Computed values

## Cu2HgSnTe3S (Cm)
r²SCAN results
lowest r2SCAN phonon frequency among zone-center optical and cell-doubling modes: 26 cm^-1

## Ag₃O₄Sb (P4₁), element: Ag
r²SCAN results
lowest r2SCAN phonon frequency among zone-center optical and cell-doubling modes: 11 cm^-1

## thallium vanadium selenide (TlV₅Se₈) (Cm)
r²SCAN results
lowest r2SCAN phonon frequency among zone-center optical and cell-doubling modes: 16 cm^-1

## yttrium indium sulfide (YInS₃) (P2₁2₁2₁), element: In
r²SCAN results
lowest r2SCAN phonon frequency among zone-center optical and cell-doubling modes: 39 cm^-1

## ZnIn2SnO6 (R3)
r²SCAN results
lowest r2SCAN phonon frequency among zone-center optical and cell-doubling modes: 83 cm^-1

## copper zinc scandium telluride (CuZnScTe₃) (C2/m), element: Cu
r²SCAN results
lowest r2SCAN phonon frequency among zone-center optical and cell-doubling modes: 19 cm^-1